Computed values

HSE06@PBE run on SnPtSe₄, two-dimensional crystal, +0.5% biaxial strain in its plane finished: ionization potential = 5.97 eV
revPBE run on monoclinic zinc pyroarsenate in C2/m, monoclinic, +2% biaxial strain in the (010) plane finished: calculated minimum direct band gap = 2.545 eV
revPBE run on rhombohedral Mn₃FeSi₄ in R3, rhombohedral finished: electronic density of states near the Fermi level (within about 0.2 eV) = 0.701 states/eV per atom, spin polarisation near the Fermi level = -53.10 %, maximum local spin moment = 0.859 μ_B
MACE-MPA-0 (machine-learned potential) run on orthorhombic MnGe₃Te₄ in Cmmm, orthorhombic finished: bulk modulus B = 51 GPa
GGA-PBEsol run on orthorhombic K₅CsS₆ in Amm2, orthorhombic finished: calculated minimum direct band gap = 1.629 eV
GGA-PBEsol run on AgCrS2 in C2/m finished: shortest center-to-vertex distance in the S coordination polyhedron = 2.343 Å, longest S–neighbour distance in the first coordination sphere = 2.349 Å
GGA-PBE run on tetragonal Rb₂ScTa₂O₈ in P4/mmm, tetragonal, on the lattice of Cs2ScTa2O8 finished: average nearest-neighbor distance ⟨dNN⟩ = 2.290 Å, mean Rb-site bond distance (CN = 8) = 3.284 Å
GGA-PBEsol run on MnSe in Cmc21 (remark: doubtful) finished: electron band mass = 2.01 mₑ
GGA-PBEsol run on NaAgGa2S4 in C2/m, at 1 GPa finished: volume = 17.6 A^3/atom
GGA-PBEsol run on ilmenite CoMnO₃, -3% uniaxial strain along [0001] finished: volume = 9.0 A^3/atom
GGA-PBE run on NaSnFBr2 in P4/mmm finished: harmonic mean of the directional hole effective masses = 0.084 mₑ
GGA-PBE run on trigonal germanium nitride in P31c, trigonal, +2% uniaxial strain along [0001] finished: calculated minimum direct band gap = 2.015 eV
GGA-PBEsol run on monoclinic HfTiRu₂O₈ in P2/m, monoclinic (remark: doubtful: the average over energy may be far from the value at the Fermi level itself, and can even change the other way) finished: electronic density of states near the Fermi level (within about 0.4 eV) = 0.644 states/eV per atom
r²SCAN run on monoclinic Co₃NiSi₈ in C2/m, monoclinic, +0.5% uniaxial strain along [010] finished: volume = 12.6 A^3/atom
HSE06@PBE run on BeAl2S4, sheet finished: calculated minimum direct band gap = 3.037 eV
GGA-PBE run on trigonal GaAlAs₂ in P3m1, trigonal, at 0.5 GPa finished: lattice parameter a = 4.038 Å, lattice parameter c = 6.647 Å, ρ_calc = 4.361 g/cm^3, average nearest-neighbor distance ⟨dNN⟩ = 2.476 Å, mean As-site bond distance (CN = 4) = 2.480 Å